Within PET-OMAD-S (machine-learned potential), Ti2Rh (I4/mmm) is found to have a bulk modulus of 156 GPa.

Y2PtGa3 (Cm) was studied in PET-OMAD-S (machine-learned potential), where its bulk modulus equals 91 GPa.

Within HSE06+D3(BJ), Re4S3Se5 (P3m1, no. 156) is found to have a bulk modulus of 70 GPa.

LiBaSH (P4/nmm) was studied in DFT (PBEsol), where its bulk modulus equals 35 GPa.

MnAg3S4 (I-42m, no. 121) was studied in DFT (PBEsol), where its bulk modulus equals 72 GPa.

In3Ga (Pm-3m) was studied in PET-OMAD-S (machine-learned potential), where its bulk modulus equals 46 GPa.

Within HSE06 hybrid DFT, Sc2Ge (P63/mmc, no. 194) is found to have a bulk modulus of 86 GPa.

CaZn3Ge (I4mm, no. 107) was studied in DFT (PBEsol), where its bulk modulus equals 70 GPa.

Ti2ZrN3 (I4/mmm, no. 139) was studied in r2SCAN meta-GGA, where its bulk modulus equals 271 GPa.

YSc3P4 (Pm-3m) was studied in vdW-DF3-opt1, where its bulk modulus equals 99 GPa.

Within DFT (PBEsol), Mg2AgGaTe4 (I-42m, no. 121) is found to have a bulk modulus of 42 GPa.

Within DFT (PBEsol), Co2Ni3Ag (P4/mmm) is found to have a bulk modulus of 200 GPa.

Within SevenNet-l3i5 (machine-learned potential), SmAg2In (I4/mmm, no. 139) is found to have a bulk modulus of 73 GPa.

HfLi3CuZn (R3m) was studied in DFT (PBEsol), where its bulk modulus equals 62 GPa.

Zr4AuAg (P4/mmm, no. 123) was studied in MACE-MPA-0 (machine-learned potential), where its bulk modulus equals 112 GPa.

MnCo2In (Fm-3m, no. 225) was studied in PET-OMat-S (machine-learned potential), where its bulk modulus equals 142 GPa.